Simulation summary

When an O atom (bonded to 3 In; 3.24 Å from the defect) at an O vacancy holding one H (charge -1; as H on metal; the missing O was bonded to 1 In and 2 Zn; nearest metals Zn at 1.2 Å, In at 1.9 Å, Zn at 2.1 Å, Ga at 3.1 Å and Zn at 3.7 Å) in amorphous InGaZnO4 of low density (5.53 g/cm³) is calculated with LAK on r2SCAN geometries (remark: such values missed their lab check; a learned potential made the glass; metals trap two of the electrons, and in HSE06 such forms are almost never as stable as charge +1; includes a lasting rearrangement of the glass), the oxygen-17 quadrupolar coupling C_Q is 2.37 MHz.